MoTa3 [C2/m, monoclinic] by DFT-HSE06 -> calculated band gap 0.00 eV
K2AgCuTe2 [P-6m2], Ra substituting for K, 1 in 8 by DFT-r2SCAN (remark: doubtful) -> substitution energy 0.05 eV
Ag4Cl3Br [I-42m], Se substituting for Cl (site 2 of 2), 1 in 12 by DFT-PBEsol -> substitution energy 1.36 eV
MoSc6As2 [P-62m, hexagonal], (10-10) face, 6.3 Å film by WC -> density of states within about 0.2 eV of the Fermi level 0.888 states/eV per atom
CuSnO3 [R-3] by DFT (LDA) -> calculated band gap 0.00 eV
NiCu2AgAl [Pm] by WC -> density of states within about 0.4 eV of the Fermi level 0.634 states/eV per atom, spin polarisation near the Fermi level -14.75 %, largest spin moment on one atom 0.210 μB, energy of mixing from NiCu3Al and NiAg3Al in the R3m structure 48.83 meV/atom
AuAg3Pd4V4 [C2, monoclinic] by DFT-PBEsol (remark: doubtful) -> magnetic moment 0.01 μB per atom
Mo2TaTi [Cmcm, orthorhombic], (001) face, 9.0 Å film by DFT-r2SCAN -> density of states within about 0.2 eV of the Fermi level 0.959 states/eV per atom
ZnPd14As [Amm2, orthorhombic] by r2SCAN+SOC -> density of states within about 0.4 eV of the Fermi level 1.036 states/eV per atom
RhPb2 [I4/mcm] by rev-vdW-DF2 -> density of states within about 0.4 eV of the Fermi level 0.586 states/eV per atom
V2AgO6 [P-1], (100) surface, 6.9 Å film by SevenNet-0 (machine-learned potential) -> surface energy 0.27 J/m²
MgRh3In2 [Cmmm] by PET-OMAD-S (machine-learned potential) -> volume 15.7 Å³ per atom